DFT results

Crystal & Space group & Functional & Remark & K$_0$ [GPa] \\
\hline
CuPdAs & F-43m, No. 216 & PET-OMat-S (machine-learned potential) & - & 104 \\
Hf2FeCu & Fm-3m & PET-OMat-S (machine-learned potential) & - & 144 \\
V$_3$Nb$_3$Pt$_2$ & Pmm2, No. 25 & MACE-MPA-0 (machine-learned potential) & - & 213 \\
Mg3BeSe4 & P-43m & PET-OMAD-S (machine-learned potential) & - & 52 \\
LuInGa & P-6m2, No. 187 & PBEsol & - & 74 \\
Hf$_3$AgCu$_2$ & P4/mmm, No. 123 & SevenNet-l3i5 (machine-learned potential) & - & 122 \\
Ni$_6$AlAs & P4/mmm, No. 123 & PET-OMat-S (machine-learned potential) & - & 184 \\
TlAgS & P-6m2, No. 187 & PBEsol & - & 49 \\
Au$_3$Ag$_2$Sn & R32, No. 155 & PET-OMat-S (machine-learned potential) & - & 96 \\
Zr3Nb2WN6 & P3m1 & MACE-MPA-0 (machine-learned potential) & - & 272 \\
V$_2$Cu$_5$Pd & C222, No. 21 & MACE-MPA-0 (machine-learned potential) & not the ground state & 137 \\
VCu4 & C2/m & PET-OMat-S (machine-learned potential) & not the ground state & 124 \\
Li$_2$ScGaS$_4$ & I-4, No. 82 & PBEsol & - & 42 \\
CsK2P & Fm-3m & PBEsol+D3(BJ)-ATM & - & 21 \\
Mn$_8$CN & Fm-3m, No. 225 & PBEsol & doubtful & 242 \\
Sc$_2$InAlN$_4$ & Cmmm, No. 65 & PBEsol & - & 209 \\
CsRb3Pb4Br12 & Pm & MACE-MPA-0 (machine-learned potential) & - & 11 \\
Nb$_2$Mo$_3$Al & R-3m, No. 166 & PBEsol & - & 215 \\
Hf$_3$ZrGe$_4$ & Cm, No. 8 & PET-OMAD-S (machine-learned potential) & - & 125 \\
SrSiSO6 & P312 & PBEsol & - & 143 \\
CdY$_3$N & Pm-3m, No. 221 & HSEsol & - & 92 \\
In$_3$GaSe$_4$I$_4$ & P1, No. 1 & rVV10 & - & 19 \\
LaPtGe$_2$Al & I4mm, No. 107 & SevenNet-l3i5 (machine-learned potential) & - & 96 \\
LuScIn$_4$S$_8$ & C2/m, No. 12 & PBEsol & - & 61 \\
Nb$_6$TeSe & Pm-3, No. 200 & r2SCAN & - & 174 \\
Sc4AlN5 & I4/m & PBEsol & - & 218 \\
LaPdGa & P-6m2, No. 187 & MACE-MPA-0 (machine-learned potential) & - & 66 \\
Pb$_2$SiGe$_3$ & P3m1, No. 156 & PBEsol & - & 50 \\
RhClI$_2$ & C2/m, No. 12 & MACE-MPA-0+D3(BJ) (machine-learned potential) & - & 17 \\
RuPdP & F-43m, No. 216 & SevenNet-l3i5 (machine-learned potential) & - & 242 \\
Mg$_4$IrPdGe$_2$ & P-6m2, No. 187 & MACE-MPA-0 (machine-learned potential) & - & 86 \\
YScF$_6$ & Fm-3m, No. 225 & PBEsol & - & 86 \\